DFT-PBEsol predicts that a 2D slab of Se4SnTa (uniaxial ε = -1.5% along the shortest lattice translation) has a lattice parameter a of 3.560 Å, a unit-cell parameter b of 6.747 Å, an average nearest-neighbor distance ⟨dNN⟩ of 2.605 Å, a distance between the outermost atomic planes of 3.138 Å, a shortest Ta nearest-neighbour distance of 2.576 Å and a longest Ta–X distance (X = first-shell neighbor) of 2.590 Å.

DFT-r2SCAN predicts that Al3PAsSb in P3m1 has a lattice parameter a of 4.079 Å, a cell length c of 10.04 Å, a ρ_calc of 3.542 g/cc, an average nearest-neighbor distance ⟨dNN⟩ of 2.454 Å, a shortest Al nearest-neighbour distance of 2.370 Å and a longest Al–X distance (X = first-shell neighbor) of 2.658 Å.

DFT-PBE gives AlCoCu in Pm (pressure: 2.5 GPa) a lattice parameter a of 4.732 Å, a unit-cell parameter b of 4.877 Å, a cell length c of 6.387 Å, a ρ_calc of 6.806 g/cc and an average nearest-neighbor distance ⟨dNN⟩ of 2.387 Å.

DFT-r2SCAN predicts that Al3CoTaTi in Amm2 (+2.25% (010) biaxial strain) has a lattice parameter a of 4.036 Å, a unit-cell parameter b of 3.601 Å, a cell length c of 12.41 Å, a ρ_calc of 6.787 g/cc, an average nearest-neighbor distance ⟨dNN⟩ of 2.635 Å and a shortest Ta nearest-neighbour distance of 2.731 Å.